[MACE-MPA-0+D3(BJ) (machine-learned potential)] As4Se3 (R-3m), at 3 GPa: average volume per atom = 21.1 Å3/atom
[PBEsol] cubic K2LiAlH6 (potassium lithium aluminum hydride) (Fm-3m): wavenumber of the lowest-lying optical phonon at the Brillouin zone centre (negative if imaginary) = 154.1 cm⁻¹, relative permittivity εr (electronic contribution, averaged over directions) = 3.688, directionally averaged long-wavelength refractive index = 1.920, birefringence (ne − no) = 0.000
[r²SCAN+rVV10] tetragonal Cu3WAs2 (copper tungsten arsenide) (P-4m2): formation energy per atom = 0.11 eV atom⁻¹
[PBEsol] orthorhombic Y2Ir2In intermetallic (Immm): θD from the mean sound velocity = 236.8 K
[PET-MAD-S 1.6 (machine-learned potential)] W2AlC (P63/mmc), -1.5% biaxial strain in the (10-10) plane: average volume per atom = 13.0 Å3/atom
[HSE06] orthorhombic TiRu intermetallic (Cmmm): N(E) within ~0.4 eV of EF = 0.593 states/eV per atom
[LDA] orthorhombic NbCrMo intermetallic (Imma): average volume per atom = 14.9 Å3/atom
[PBEsol] orthorhombic Al5P4As (Imm2) (remark: without LO-TO splitting): highest optical phonon frequency at Γ = 443 cm⁻¹
[EAM (force field)] Co2FeCu7 (Pm): GH = 49.74 GPa, isotropic Young's modulus in the Voigt–Reuss–Hill (VRH) scheme = 133.1 GPa, highest zone-center phonon frequency of the computed cell = 289.2 cm⁻¹, Poisson's ratio (Voigt–Reuss–Hill average) = 0.338, longitudinal wave speed cL in a polycrystal = 4.806 km/s, vt (polycrystal) = 2.379 km/s
[SOGGA] tetragonal Hf3Ru2Pt intermetallic (P4/mmm), constrained to the Hf3Ru2Ni lattice: N(E) within ~0.2 eV of EF = 0.633 states/eV per atom
[HSE06] cubic MgScZn2 intermetallic (Fm-3m): average volume per atom = 17.9 Å3/atom
[PET-OMat-S (machine-learned potential)] trigonal SnGe5Se5Te (P3m1): bulk modulus B = 32 GPa